We ran DFT (PBEsol) on CoRu5NbTa [P4/mmm] and found that its density of states within about 0.4 eV of the Fermi energy is 1.105 states/eV per atom.